DFT results

Within r2SCAN with HSE06 band edges, the interface between Co₃Pt and HfO₂ (remark: a learned potential made the glass; doubtful) is found to have a p-type barrier height of 3.347 eV.